Simulation summary

w-aluminum nitride, zinc-zinc pair (Zn_Al–Zn_Al), charge -1, spin 1/2, about Cs symmetry, nucleus: Al with 4 N at 1.87 to 1.91 Å, 4.36 Å from the atom with the most spin, mean of 2 alike
functional: r2SCAN on HSE06 geometries
²⁷Al nuclear quadrupole coupling constant (NQCC): 3.15 MHz
net spin within the atom's Voronoi cell: 0.001 electrons